Q: What does transition-state theory on HSE06-D3(BJ)//r²SCAN+rVV10 give for H2 adsorbed on methylated amorphous SiO2 (a model of SiOCH), with 2.8 Si-CH3 and 1.4 OH per nm², carrying the product of O-H* + Ru(PhEt)(Et-chd) → O-Ru(PhEt)(Et-chd·H)* (supercell area 1.45 nm², p$_{gas}$ = 10 Pa) (remark: not checked against measurements; one patch of a glass that a learned potential made; the slab may have a lower form)?
A: The log10 θ$_{mol}$,eq (fractional, non-reactive) at 250 °C is -6.7.